According to DFT (r2SCAN), rhombohedral SbBS (space group #166) has a theoretical band gap of 0.00 eV.
According to v2-sregTM, hexagonal MoCo7 (space group #187) has a magnetic moment of 0.91 μB/atom.
According to HSE03, rhombohedral BSe (space group #166) (at 4 GPa) has an electron effective mass of 0.32 m_e.
At the PBEsol+DMFT level, hexagonal Ti6IrS2 (space group #189) shows a largest lasting moment of a d shell in the paramagnet of 0.142 μB, a largest instantaneous moment of a d shell of 1.624 μB and a mass enhancement of the quasiparticles of 1.194.